Computed values

r2SCAN with HSE06 band edges run on zinc-blende CdS (F-43m), interstitial Si (remark: a lower state may be missing; a further charge may be stable) finished: minimum stable charge state = 0.00 e
HSE06 run on 4H-SiC, interstitial titanium atom (remark: a lower state may be missing; this method missed its lab check) finished: minimum stable charge state = 0.00 e